Formula; Space group; Case; Theory; Remark; Result
WS2; -; sheet, two layers, turned 180°, S over S; PBE+D3(BJ); -; "length of lattice vector a 3.156 Å; average distance from each atom to its closest neighbor 2.410 Å; vertical distance between the top and bottom atoms 9.798 Å; center-to-center interlayer distance 6.643 Å"
Al₂PbGeI₂; -; free-standing 2D crystal, 180°-twisted bilayer, I-on-Al stacking; DFT (LDA); -; calculated band-gap energy 0.0 eV
Ga₂NAs; P3m1; -; DFT-PBEsol; -; E_f -0.1 eV atom⁻¹
BaSrZnMoO₆; F4̄3m; (1+1) SL; DFT (LDA); -; mean atomic volume 12 Å^3/atom
rhombohedral BiAlO₃; R3c; -; LAK; doubtful: it includes the strain energy of another functional's geometry; E_f -2.3 eV atom⁻¹
ZrTiCl₂F₂; P6̄m2; (1+1) SL; DFT-PBEsol; -; "density of states within about 0.4 eV of the Fermi energy 0.729 states/eV per atom; spin polarisation of the electronic states near the Fermi level 38.85 %; highest spin moment of any atom 1.087 μ_B"
CuPd; P4/mmm; (3+3) SL; DFT-PBE; -; "free-carrier plasma energy averaged over all directions 5.747 eV; ω_p (basal plane) 5.999 eV; c-axis Drude plasma frequency 5.207 eV; directionally averaged resistivity–mean free path product 8.768 10⁻¹⁶ Ω m²; bulk resistivity × MFP, basal plane 7.726 10⁻¹⁶ Ω m²; c-axis resistivity scaling figure of merit (ρ_0λ) 12.00 10⁻¹⁶ Ω m²"
WMoSe4; P-6m2; -; r²SCAN+rVV10; -; E_f -0.7 eV atom⁻¹
CoNiSi₂Ge₂; R3̄m; (2+2) SL; DFT-PBEsol; -; mean atomic volume 14 Å^3/atom
CsLaZr₂O₆; Amm2; -; DFT-r2SCAN; -; E_f -3.4 eV atom⁻¹
Ni₄SbPAs₂; Pmm2; (1+1) SL; DFT-PBEsol; -; E_f -0.3 eV atom⁻¹
SnC; P63mc; -; DFT-PBE; -; E_f 0.7 eV atom⁻¹